Calculated properties

Formula, Symmetry, Functional, Result
UTl2NaCl6, C2/m, r²SCAN+U shifted to the HSE06 gap, "refractive index (589 nm, nearly ⊥ bc plane) 1.90; index of refraction along b at a wavelength of 589 nm 1.90; n(589 nm) at 10° from c 1.93"
C5H12N8O8, I-4, r²SCAN+rVV10 shifted to the HSE06 gap, n_⊥c (λ = 589 nm) 1.85; c-axis refractive index at 589 nm 1.55
PaAt4, C2/m, r²SCAN+rVV10 shifted to the HSE06 gap, n(589 nm) at 15° from c 2.25; n(589 nm) at 10° from the a axis 2.34; index of refraction along b at a wavelength of 589 nm 2.38
MnRbPS4, I4/mcm, r²SCAN+rVV10 shifted to the HSE06 gap, n_⊥c (λ = 589 nm) 1.90; c-axis refractive index at 589 nm 2.13
BiSmK2Se4, P2/m, r²SCAN+rVV10 shifted to the HSE06 gap, refractive index at 589 nm for light polarized nearly perpendicular to the ab plane 2.65; n(589 nm) at 5° from the a axis 2.97; index of refraction along b at a wavelength of 589 nm 3.02
LiCa2CoN2, P42/mnm, r²SCAN shifted to the HSE06 gap, n_⊥c (λ = 589 nm) 2.89; c-axis refractive index at 589 nm 2.82
CuGdCaSe2S, Cmcm, r²SCAN shifted to the HSE06 gap, refractive index at 589 nm for light polarized along a 2.89; index of refraction along b at a wavelength of 589 nm 2.83; c-axis refractive index at 589 nm 2.84
In2RaPo4, I422, r²SCAN+rVV10 shifted to the HSE06 gap, n_⊥c (λ = 589 nm) 4.20; c-axis refractive index at 589 nm 4.90
PaS2O8I, P-3m1, r²SCAN shifted to the HSE06 gap, n_⊥c (λ = 589 nm) 1.97; c-axis refractive index at 589 nm 2.53
MnBeRbS3, Cmcm, r²SCAN shifted to the HSE06 gap, refractive index at 589 nm for light polarized along a 3.26; index of refraction along b at a wavelength of 589 nm 2.36; c-axis refractive index at 589 nm 2.53
AlCl4, C2/m, r²SCAN+rVV10 shifted to the HSE06 gap, refractive index at 589 nm for light polarized nearly perpendicular to the ab plane 1.64; index of refraction along b at a wavelength of 589 nm 1.65; n(589 nm) at 9° from the a axis 1.75
BaNi(SeO3)2, Pnma, r²SCAN+U shifted to the HSE06 gap, refractive index at 589 nm for light polarized along a 1.93; index of refraction along b at a wavelength of 589 nm 1.96; c-axis refractive index at 589 nm 1.87
CoMnP2O8, P1, r²SCAN+U shifted to the HSE06 gap, n(589 nm) at 35° from c 2.09; n(589 nm) at 34° from the a axis 2.19; index of refraction at 589 nm for polarization perpendicular to the ac-plane 2.21
K3Nb3Si2O13, P-62c, r²SCAN shifted to the HSE06 gap, n_⊥c (λ = 589 nm) 1.99; c-axis refractive index at 589 nm 2.14
CoZn2TeO6, C2/c, r²SCAN+U shifted to the HSE06 gap, index of refraction for 589 nm light polarized perpendicular to the bc-plane 1.98; index of refraction along b at a wavelength of 589 nm 2.03; c-axis refractive index at 589 nm 2.04
W2AmRbO8, C2/c, r²SCAN shifted to the HSE06 gap, refractive index at 589 nm for light polarized nearly perpendicular to the ab plane 2.00; n(589 nm) at 6° from the a axis 2.04; index of refraction along b at a wavelength of 589 nm 2.07